Calculated properties

DFT (r2SCAN) run on B-tantalum pentoxide, zinc incorporated on the tantalum sublattice, 1 in every 12 substituted finished: ΔE_sub = 11.69 eV
DFT (r2SCAN) run on tetragonal Zr2PdCu3In2 (P-4m2, no. 115), silver incorporated on the indium sublattice, 1 in every 8 substituted finished: ΔE_sub = 0.87 eV
DFT-PBEsol run on ZrCuSiAs-type LaZnAsO, mercury incorporated on the zinc sublattice, 1 in every 8 substituted finished: ΔE_sub = 0.86 eV
DFT-PBEsol run on Cd8S3Se5 (P3m1), Br substituting for Se (site 2 of 5), 1 in 15 finished: ΔE_sub = 0.44 eV
DFT (r2SCAN) run on FePd7 (Fm-3m), Ru substituting for Fe, 1 in 4 finished: ΔE_sub = 1.27 eV
DFT (r2SCAN) run on tetragonal Pt2NiZn (I4/mmm, no. 139), iridium incorporated on the platinum sublattice, 1 in every 16 substituted finished: ΔE_sub = 0.65 eV
DFT (LDA) run on hexagonal Ti5P3 (P63/mcm, no. 193), tantalum incorporated on the titanium sublattice (5-fold site), 1 in every 20 substituted (remark: doubtful: it includes the strain energy of another functional's geometry) finished: ΔE_sub = 0.75 eV
r2SCAN+D3(BJ)-ATM run on tetragonal TaVRh6 (P4/mmm, no. 123), titanium incorporated on the tantalum sublattice, 1 in every 4 substituted finished: ΔE_sub = -0.29 eV
r2SCAN+rVV10 run on rhombohedral RbAlC2O6 (R-3, no. 148), cadmium incorporated on the aluminum sublattice, 1 in every 4 substituted finished: ΔE_sub = 7.01 eV
DFT-PBEsol run on Mg2CrRh5B2 (P4/mbm), Ga substituting for B, 1 in 8 (remark: not the ground state) finished: ΔE_sub = 1.59 eV
PET-OMAD-S (machine-learned potential) run on Y2RuNiGa4 (Amm2), Ta substituting for Y (next to 10 Ga and 3 Ni), 1 in 8 finished: ΔE_sub = 1.73 eV
DFT (r2SCAN) run on D022 VPt3 (I4/mmm, no. 139), palladium incorporated on the platinum sublattice (site 1 of 2), 1 in every 24 substituted finished: ΔE_sub = 0.12 eV
DFT (r2SCAN) run on ZnMnSiO5 (P-1), Fe substituting for Mn (site 1 of 2), 1 in 4 (remark: not the ground state) finished: ΔE_sub = 2.01 eV
hybrid DFT (HSE06) run on NbMo2ReTe8 (Pmm2), Bi substituting for Te (site 4 of 4), 1 in 32 (remark: doubtful: it includes the strain energy of another functional's geometry) finished: ΔE_sub = 1.85 eV
r2SCAN+SOC run on WPt2 (Immm), Ir substituting for Pt, 1 in 18 finished: ΔE_sub = 0.06 eV
PET-OMAD-S (machine-learned potential) run on Tl2InBiBr6 (R3), Cl substituting for Br (site 2 of 2), 1 in 18 finished: ΔE_sub = -0.20 eV
DFT (r2SCAN) run on tetragonal Fe3Co5 (P4mm, no. 99), manganese incorporated on the iron sublattice (site 1 of 3), 1 in every 12 substituted finished: ΔE_sub = -0.10 eV
DFT-PBEsol run on Cs2LiPO4 (Cmc21), Mg substituting for Li, 1 in 4 finished: ΔE_sub = 1.86 eV
vdW-DF-cx run on monoclinic YSeO3F (P21/c, no. 14), gallium incorporated on the selenium sublattice, 1 in every 4 substituted (remark: doubtful: it includes the strain energy of another functional's geometry) finished: ΔE_sub = -0.17 eV
optPBE-vdW run on rhombohedral V2Ru3Fe3 (R3m, no. 160), chromium incorporated on the vanadium sublattice (14-fold site), 1 in every 8 substituted (remark: doubtful: it includes the strain energy of another functional's geometry) finished: ΔE_sub = 0.94 eV
hybrid DFT (HSE06) run on rhombohedral VCo2Si3 (R3m, no. 160), platinum incorporated on the cobalt sublattice (next to 7 Si and 1 V), 1 in every 8 substituted finished: ΔE_sub = -1.25 eV
hybrid DFT (HSE06) run on monoclinic Sr3Au4Al2 (C2/m, no. 12), silver incorporated on the gold sublattice (3-fold site), 1 in every 12 substituted finished: ΔE_sub = 0.98 eV
hybrid DFT (HSE06) run on A15 V3Au, cobalt incorporated on the gold sublattice, 1 in every 8 substituted finished: ΔE_sub = 0.18 eV
DFT-PBEsol run on orthorhombic HfTi4Mo3Si8 (Pmm2, no. 25), gallium incorporated on the silicon sublattice (site 2 of 4), 1 in every 16 substituted finished: ΔE_sub = 0.34 eV